First-principles data

the reaction N2* → 2 N* on Al/Rh-terminated RhAl(110) by harmonic transition-state theory on r2SCAN+rVV10//rev-vdW-DF2 (remark: the same calculation in rev-vdW-DF2 missed its lab check on barriers; a much lower path may exist) -> log10(k$_f$/s⁻¹) at 200 °C -22.8, log10(k$_f$/s⁻¹) at 300 °C -16.8, log10(k$_f$/s⁻¹) at 400 °C -12.6, log10 of the backward rate constant in site⁻¹ s⁻¹ at 300 °C and unit coverages -11.4, base-10 logarithm of the reactive sticking coefficient at 300 °C -26.8
a-SiO$_2$ (4.1 OH/nm²), etch step (*O)3SiF + CF2(g) → (*O)2SiF-CF2-*O (CF2 inserting into the Si-O back bond), at a site with one Si that starts bonded to F at 1.56, O at 1.61, O at 1.62 and O at 1.63 Å, whose 1.61 Å bond breaks, 1.45 nm² cell by transition-state theory on RPBE//r2SCAN+rVV10 (remark: r2SCAN+rVV10 missed its lab check on barriers; one patch of a glass that a learned potential made; one site of one small amorphous model; the surface is metastable, as it has a lower form) -> common logarithm of the rate in s⁻¹ per empty site for crossing the barrier from the gas at 1 Torr and 25 °C -12.8, common logarithm of the rate in s⁻¹ per empty site for crossing the barrier from the gas at 1 Torr and 250 °C -7.1, common logarithm of the rate in s⁻¹ per empty site for crossing the barrier from the gas at 1 Torr and 600 °C -3.9
gaseous In(SH)3, name: tris(sulfanyl)indium by B2GP-PLYP-D3(BJ)//ωB97X-D3(BJ) (remark: not checked against measurements) -> vertical IE 9.74 eV, IP_ad 9.14 eV, vertical electron affinity (VEA) 0.34 eV, electron affinity (adiabatic) 1.48 eV, anion vertical electron detachment energy (VEDE) 2.51 eV
formation of RhHClI(PF3)2 from RhCl(PF3)2 and HI by gas-phase oxidative addition by ωB97X-D3(BJ) -> Rh Hirshfeld charge (first reactant) 0.13 e, internuclear distance of the reacting I–H bond in the second reactant 1.61 angstrom, MBO of the reacting I–H bond in reactant 2 0.99, Hirshfeld charge at the I center of the second reactant -0.06 e
non-crystalline In–Ga–Zn oxide with [In]:[Ga]:[Zn] = 1:2:1, Ga atom (bonded to 4 O; 3.20 Å from the defect) at interstitial H (charge +1; as a hydroxyl; nearest metals In at 2.7 Å, Ga at 2.9 Å, In at 2.9 Å, Ga at 3.2 Å and Ga at 3.3 Å) by LAK on r2SCAN geometries (remark: such values missed their lab check; a learned potential made the glass; includes a lasting rearrangement of the glass) -> nuclear quadrupole coupling constant C_Q of ⁷¹Ga 15.2 MHz
transition state for the gas-phase reaction of HfI$_4$ with Si(OH)(OSiH$_3$)$_3$ to give Hf(OSi(OSiH$_3$)$_3$)I3 and HI, singlet path; second reactant: a molecular model of a lone silanol; surface modeled: silica by ωB97X-D3(BJ) (remark: another of the model's groups binds in the highest saddle, which may lie too low) -> absolute frequency of the imaginary mode 701 cm-1, length of the additional Hf-O bond between the two reactants 2.32 angstrom, MBO(Hf–O) for the additional bond between reactants 1 and 2 0.31, sum of Hirshfeld charges on the atoms of the first reactant 0.08 e
a-InGaO (In:Ga = 3:1), In atom (neighbours O at 2.19, 2.21, 2.21, 2.22 and 2.23 Å; H at 1.78 Å; nearest metal In at 3.11 Å; 1.78 Å from the defect) at an O vacancy holding one H (charge -1; as H on metal; the missing O was bonded to 3 In and 1 Ga; nearest metals Ga at 1.3 Å, In at 1.7 Å, In at 2.6 Å, In at 2.6 Å and In at 3.7 Å) by HSE06 on r2SCAN geometries (remark: such values missed their lab check, which had only other elements; a learned potential made the glass; metals trap two of the electrons, and in HSE06 such forms are almost never as stable as charge +1) -> ¹¹⁵In quadrupolar coupling constant C_Q -276 MHz, η (EFG) 0.35
hydroxylated α-phase Al$_2$O$_3$(0001) with 15.3 bridging OH per nm², after replacing 0.7 OH per nm² with F, reaction OH(surface) + HF(g) → F(surface) + H2O(g), surface area of 1.37 nm² per cell by r2SCAN+rVV10 (remark: not checked against measurements) -> ΔE$_r$ averaged over coverage from 0 to this value -0.73 eV
one Zn atom on free-standing monolayer GaS with one S vacancy in the upper face by rev-vdW-DF2 on r2SCAN+rVV10 geometries (remark: not checked against measurements; a lower state that displaces an atom of the sheet isn't counted) -> penetration barrier through the sheet from the most stable site 1.22 eV
gaseous NiHI, name: hydridoiodonickel by PBE0-D3(BJ)//ωB97X-D3(BJ) (remark: the singlet is spin-contaminated, so the true gap may differ much) -> singlet energy relative to the triplet (without ZPE) 0.50 eV
amorphous In-Ga-Zn oxide (In:Ga:Zn = 1:1:4), O atom (bonded to 1 Ga and 3 Zn; 3.42 Å from the defect) at an O vacancy holding one H (charge +1; as H on metal; the missing O was bonded to 1 Ga and 2 Zn; nearest metals Ga at 1.7 Å, Zn at 1.9 Å, Zn at 2.9 Å, Ga at 3.4 Å and Zn at 3.4 Å) by DFT-r2SCAN (remark: not checked against measurements; a learned potential made the glass; without the cell's charged background, about 0.2 eV higher per unit of positive charge; with the core hole its sign may differ) -> O 1s binding energy shift without final-state effects, relative to the O average in the defect-free film -0.16 eV, initial-state chemical shift of the O 1s XPS binding energy from the same atom's defect-free value 0.23 eV
fluorinated monoclinic HfO2(001), with 7.6 bridging F per nm², etch step *HfF2 + HF(g) → *HfF2-F + H (on 1 O) (HF splitting its H-F bond), surface area of 1.06 nm² per cell by r2SCAN+rVV10 (remark: the surface is metastable, as it has a lower form) -> bond distance of the new Hf–F bond in the final state 1.92 angstrom